Simulation summary

CoPt2 (Cmcm) by r²SCAN → 3d-projected local density of states at the Fermi level per eV per cobalt atom 0.89, 5d-projected local density of states at the Fermi level per eV per platinum atom 0.50
InTiS2 (R-3m) by r²SCAN → visible transmittance T_vis at a film thickness of 10 nm 40 %
a-Ti₀.₇Zr₀.₃O₂ on an InSb substrate by r²SCAN (remark: a learned potential made the glass; this method failed its lab check) → dielectric film density 3.788 g/cm³, insulator's high-frequency relative permittivity ε∞ 4.519
Mg₃AuZn₂ (#123), gold-197 Mössbauer spectra by r²SCAN → quadrupole splitting ΔEQ of Au -0.49 mm/s, electric field gradient Vzz at Au -4.65 ×10²¹ V/m², (Vxx − Vyy)/Vzz at the Au site 0.00
Tb₅Ir₄Ge₁₀ (#127) by r²SCAN → electric field gradient Vzz at Ir -8.84 ×10²¹ V/m², (Vxx − Vyy)/Vzz at the Ir site 0.92, magnitude of the Ir quadrupole coupling constant 174 MHz, highest NQR transition frequency for Ir 98.8 MHz
CrMn₃Ir₁₂ (#123) by r²SCAN + spin-orbit coupling → magnetocrystalline anisotropy energy per unit volume -4.97 MJ/m³, MAE -1.7 meV per magnetic atom
Nb₅Ga₁₃ (#65), valence-band holes by HSE06 + spin-orbit coupling → maximum PF/τ at 900 K 14 ×10¹⁰ W/(m K² s)
C2H6Ag2N12 (C2/c), holes by r²SCAN + spin-orbit coupling (remark: The undoped crystal's own electrons and holes change the coefficient by 10 μV/K or more up to 10¹⁸ per cm³ at 600 K and up to 10¹⁹ at 900 K, and the second set's often at heavier doping and lower temperature too. Those values hang on the gap, and on giving electrons and holes the same relaxation time. r2SCAN usually makes a gap too narrow. HSE06 gives these bands a gap of 1.70 eV) → Seebeck coefficient (1e+21 cm⁻³ doping, 300 K) 46 μV K⁻¹